Simulation summary

TiTaO4 (P21/c, #14)
functional: r²SCAN+U
single-crystal elastic constant C44: 148 GPa
single-crystal elastic constant C55: 92.2 GPa
single-crystal elastic constant C66: 185 GPa
single-crystal elastic constant C15: 16.4 GPa
single-crystal elastic constant C25: -27.4 GPa
single-crystal elastic constant C35: 0.4 GPa

CaAgP (P21/m, #11)
functional: DFT (r2SCAN)
single-crystal elastic constant C44: 50.2 GPa
single-crystal elastic constant C55: 43.2 GPa
single-crystal elastic constant C66: 45.3 GPa
single-crystal elastic constant C15: 1.6 GPa
single-crystal elastic constant C25: -1.4 GPa
single-crystal elastic constant C35: 0.0 GPa